the aqueous cleavage of the Si-N bond of Si(NHSiH3)(NH2)2-NH2 (a cluster model of silicon nitride) by HF with H3O⁺, 3 further explicit waters, etchant at 1 mol/L, its parts already together, associative path by LC-ωPBE-D3(BJ)/SMD//B3LYP-D4 (remark: this method missed its lab check; in ωB97M-V/SMD it lies below a neighboring minimum, so is no barrier from that side) -> Gibbs free energy change from the isolated reactants to the second transition state (involving 2 H transfers) at 25 °C -65.0 kJ/mol
aqueous cleavage of the Si-Si bond of Si(OH)-Si at a corner of a ten-atom cage cut from silicon and capped with H, as on a (111) face (a cluster model of silicon) by water, associative reaction in pure water with 3 more waters included explicitly by PBE0-D3(BJ)/SMD//B3LYP-D4 (remark: this method missed its lab check; in ωB97M-V/SMD it lies below a neighboring minimum, so is no barrier from that side; the vibrations don't confirm a saddle) -> ΔG(TS2, Si–Si cleavage) vs. separated reactants at 25 °C 102.5 kJ/mol
the aqueous cleavage of the Si-O bond of Si(CH3)2(OH)-OH (a cluster model of a low-k organosilicate) by HF, 3 further explicit waters, etchant at 1 mol/L, associative path by LC-ωPBE-D3(BJ)/SMD//B3LYP-D4 (remark: this method missed its lab check; in ωB97M-V/SMD it lies below a neighboring minimum, so is no barrier from that side) -> Gibbs energy change from the separated reactants to transition state 2 (Si–O bond scission accompanied by 2 hydrogen transfers) at 25 °C 79.7 kJ/mol
Si-N bond breaking by acid hydrolysis (H3O⁺ in water, Si3N4 cluster model Si(NH2)(OH)2-NH2), associative attack at 1 molar etchant, with 3 more water molecules included explicitly by DLPNO-CCSD(T)/CBS//B3LYP-D4 plus ωB97M-V/SMD solvation (remark: this method missed its lab check; in ωB97M-V/SMD it lies below a neighboring minimum, so is no barrier from that side) -> ΔG of TS2 vs. separated reactants (H transfer, 25 °C) -4.7 kJ/mol, G(TS3, 2 H transfers) − ΣG(isolated reactants) at 25 °C 1.2 kJ/mol